DFT results

* amorphous Ga-Zn-O with Ga:Zn = 1:5, Zn atom (bonded to 4 O; 3.70 Å from the defect) at interstitial H (charge +1; as a hydroxyl; nearest metals Zn at 2.3 Å, Zn at 2.3 Å, Zn at 2.5 Å, Zn at 2.6 Å and Zn at 2.6 Å): r2SCAN (remark: such values missed their lab check; a learned potential made the glass) QCC C_Q for Zn-67 20.5 MHz, EFG asymmetry parameter η 0.87
* amorphous Ga-Zn oxide (Ga:Zn = 1:1), Zn atom (bonded to 4 O; 2.49 Å from the defect) (the higher in coupling of 2 such) at interstitial H (charge +1; as a hydroxyl; nearest metals Zn at 2.4 Å, Zn at 2.5 Å, Zn at 2.5 Å, Ga at 3.0 Å and Zn at 3.0 Å): HSE06 on r2SCAN geometries (remark: such values missed their lab check; a learned potential made the glass) QCC C_Q for Zn-67 11.5 MHz